Calculated properties

We ran DD-PBE0 on HSE06 geometries on a pair made of substitutional Ge on the Al site and substitutional Zr on the Al site (GeAl–ZrAl) in corundum (Al2O3) (charge +1, spin 1/2, about C3 symmetry, nucleus: Zr with 6 O at 2.04 to 2.08 Å, part of the defect, 2.74 Å from the atom with the most spin) (remark: this charge is never the stable one; the isotropic part is numerically unsure by about 3 MHz; the isotropic part lacks core polarization) and found that its isotropic component of the ⁹¹Zr hyperfine tensor is 13.5 MHz.
We ran r2SCAN on HSE06 geometries on Al on Zr's site next to Al on Zr's site in monoclinic ZrO2 (space group P21/c) (charge -1, spin 1/2, about C1 symmetry, nucleus: Zr with 7 O at 2.03 to 2.33 Å, 2.22 Å from the atom with the most spin) (remark: this charge is never the stable one; the isotropic part is numerically unsure by about 3 MHz; the isotropic part lacks core polarization; in a test radical the isotropic part was over 25% off the all-electron value) and found that its isotropic component of the ⁹¹Zr hyperfine tensor is -0.43 MHz.
We ran PBEsol on HSE06 geometries on a pair made of substitutional O on the N site and substitutional Zr on the Al site (ON–ZrAl) in 2H-AlN (charge 0, spin 1, about Cs symmetry, nucleus: Zr with 4 N at 2.10 to 2.69 Å and 1 O at 2.21 Å, part of the defect and with the most spin) (remark: hardly checked against measurements for such a metal; the ground state is unsure; much of the isotropic part may be the PAW potential's error; the isotropic part is numerically unsure by about 3 MHz; the orbital term is left out, and may be large; the isotropic part lacks core polarization) and found that its isotropic component of the ⁹¹Zr hyperfine tensor is 34.4 MHz.
We ran DD-PBE0 on HSE06 geometries on C on O's site next to Ga on Hf's site in HfZrO4 (space group Pc) (polar orthorhombic phase, Hf and Zr in alternate (001) planes, charge 0, spin 1/2, on the O site with 2 Hf and 1 Zr at a mean 2.11 Å, about C1 symmetry, nucleus: Zr with 7 O at 2.03 to 2.83 Å and 1 C at 2.31 Å, 2.31 Å from the atom with the most spin) (remark: this charge is never the stable one; the isotropic part is numerically unsure by about 3 MHz; the isotropic part lacks core polarization) and found that its isotropic component of the ⁹¹Zr hyperfine tensor is 12.0 MHz.
We ran r2SCAN on HSE06 geometries on Y on Hf's site next to Zr on Hf's site in HfO2 (space group Pca21) (charge +1, spin 1, about C1 symmetry, nucleus: Zr with 7 O at 2.03 to 2.26 Å, part of the defect, 4.37 Å from the atom with the most spin) (remark: the isotropic part is numerically unsure by about 3 MHz; the electron may be partly the host's own; the isotropic part lacks core polarization; in a test radical the isotropic part was over 25% off the all-electron value) and found that its isotropic component of the ⁹¹Zr hyperfine tensor is -0.04 MHz.
When a pair made of substitutional Zr on the La site and the O self-interstitial (Zr(La)–O(i)) in hexagonal La2O3 (charge +2, spin 1/2, about C1 symmetry, nucleus: Zr with 6 O at 2.05 to 2.33 Å, part of the defect, 2.33 Å from the atom with the most spin) is calculated with DD-PBE0 on HSE06 geometries (remark: the isotropic part is numerically unsure by about 3 MHz; the isotropic part lacks core polarization), the isotropic component of the ⁹¹Zr hyperfine tensor is 8.72 MHz.
We ran DD-PBE0 on HSE06 geometries on substitutional P on the Si site (PSi) in ZrSiO4 (space group I41/amd, tetragonal) (charge -2, spin 1/2, about C1 symmetry, nucleus: Zr with 8 O at 2.10 to 2.34 Å, 3.1 Å from the atom with the most spin) (remark: this charge is never the stable one; the isotropic part is numerically unsure by about 3 MHz; the isotropic part lacks core polarization) and found that its isotropic component of the ⁹¹Zr hyperfine tensor is 7.02 MHz.
When a pair made of substitutional N on the O site and substitutional Zr on the Si site (NO–ZrSi) in α-quartz SiO2 (charge +2, spin 1/2, about C1 symmetry, nucleus: Zr with 6 O at 1.87 to 2.89 Å and 1 N at 2.17 Å, part of the defect, 2.17 Å from the atom with the most spin) is calculated with PBEsol on HSE06 geometries (remark: the isotropic part is numerically unsure by about 3 MHz; the isotropic part lacks core polarization), the isotropic component of the ⁹¹Zr hyperfine tensor is 14.2 MHz.